Computed values

With MACE-MPA-0 (machine-learned potential), we obtain for triclinic AlTiBrCl5 (space group P1, triclinic) a Debye temperature derived from elastic moduli of 325.1 K.

Calculations on a (001)-oriented surface of tetragonal InBa2O4 (space group I4/mmm, tetragonal) (13.2 Å slab) with DFT (PBEsol) yield a calculated energy gap of 0.0 eV.

With DFT (PBEsol), we obtain for a (110)-oriented surface of tetragonal PdMn2Hf3 (space group P4/mmm, tetragonal) (6.7 Å slab) a net magnetic moment μ of 0.4 μB/atom.

Calculations on ScPd9Ag2 (space group P4/mmm) with r2SCAN meta-GGA yield a lattice constant a of 3.965 Å and a c-axis lattice parameter of 11.86 Å.

With HSE06 hybrid DFT, we obtain for the (110) surface of Mg2AuAg (space group Fm-3m) (6.9 Å film) (remark: doubtful) a density of states within about 0.2 eV of the Fermi energy of 0.365 states/eV per atom.

With optB88-vdW, we obtain for In substituting for Au in Au4Cu4Ge (space group I4/mmm) (1 in 12) (remark: doubtful: it includes the strain energy of another functional's geometry) a ΔE_sub of 0.2 eV.

With HISS, we obtain for the (10-11) surface of RuRh (space group P-3m1) (9.0 Å film) (remark: doubtful: it includes the strain energy of another functional's geometry) a specific surface energy of 3.2 J/m^2.

With HSE06 hybrid DFT, we obtain for trigonal In6NP5 (space group P3m1, trigonal) a calculated highest occupied to lowest unoccupied eigenvalue gap of 0.033 eV.

With r2SCAN meta-GGA, we obtain for orthorhombic ordered Hf1.5Ti1.5Al (space group Pmm2, orthorhombic) a density of states within about 0.4 eV of the Fermi energy of 0.853 states/eV per atom.

With r2SCAN meta-GGA, we obtain for a Mo dopant on a Ti site (Mo_Ti) (site 1 of 2) in tetragonal VTi2HfN4 (space group P4mm, tetragonal) (site fraction 1/8) (remark: doubtful) a ΔE_sub of 3.3 eV.

Calculations on a Sn dopant on a Ga site (SnGa) in tetragonal GaY2Si2 (space group P4/mbm, tetragonal) (site fraction 1/6) with r²SCAN+rVV10 yield a density of states within about 0.4 eV of the Fermi energy of 0.349 states/eV per atom.

With DFT-LDA, we obtain for orthorhombic sodium tin bromide (space group Cmc21, orthorhombic) a conduction-band effective mass of 0.56 m₀.